Computed values

orthorhombic Mg3RhGa2 [Immm, No. 71] | PBEsol | theoretical VBM–CBM gap 0.00 eV
MnPt5 [Cmmm], +1% biaxial strain in the (010) plane | PBEsol | theoretical VBM–CBM gap 0.00 eV
tetragonal LiAgAl2Se4 [I-42m, No. 121] | DD-RSH-CAM | theoretical VBM–CBM gap 3.11 eV
rhombohedral ZrHgSe2 [R3m, No. 160] | r2SCAN | theoretical VBM–CBM gap 0.63 eV
orthorhombic Rb4Li2BiSb [Amm2, No. 38], uniaxially strained by +3% along [001] | HSE12 | theoretical VBM–CBM gap 1.18 eV
L10 MnPd, +1% (001) biaxial strain | r2SCAN+SOC | theoretical VBM–CBM gap 0.00 eV
zinc blende GaN, at a pressure of 4 GPa | r2SCAN | theoretical VBM–CBM gap 2.25 eV [expt.: GaN (zincblende, F-43m) at ambient pressure: band gap = 3.23 eV (298 K)]
V2Os [P-3m1] | v2-sregTM | theoretical VBM–CBM gap 0.00 eV
orthorhombic Y3SbS2 [Immm, No. 71] | HSEsol | theoretical VBM–CBM gap 0.00 eV
wurtzite BeO [P6_3mc, No. 186], applied [11-20]–[0001] shear of +1.8% | HSE06 | theoretical VBM–CBM gap 9.50 eV [expt.: unstrained BeO (P63mc): band gap = 10.4 eV]
antiperovskite Sc3InC [Pm-3m, No. 221] | WC | theoretical VBM–CBM gap 0.00 eV
monoclinic CuGaO2 [C2/m, No. 12] | HSEsol | theoretical VBM–CBM gap 2.38 eV [expt.: CuGaO2 (delafossite): optical gap = 3.6 eV (direct absorption edge)]
Cd4SSeTe2 [P3m1] | M08-HX | theoretical VBM–CBM gap 3.17 eV
ZnSbAs2 [Cm] | PBEsol+SOC | theoretical VBM–CBM gap 0.00 eV
tetragonal BaCuCrAs2 [I-4m2, No. 119] | PBEsol | theoretical VBM–CBM gap 0.00 eV
tetragonal YNiHgGe2 [I-4m2, No. 119], under biaxial strain of +2.25% in the (001) plane, other dimensions fixed | HSE06 | theoretical VBM–CBM gap 0.00 eV